DFT results

Zr6NiAu2 (P-62m) | r2SCAN meta-GGA | unscreened plasma frequency: 2.96 eV | rms Fermi velocity ⟨v_F²⟩^(1/2): 2.24 ×10⁵ m/s | ρ·λ: 14.4 ×10⁻¹⁶ Ω m² | smallest intraband plasma frequency: 2.19 eV | largest principal value of ωp: 4.07 eV | electrical resistivity times electron mean free path (ρ·λ) for transport along the best axis: 8.00 ×10⁻¹⁶ Ω m²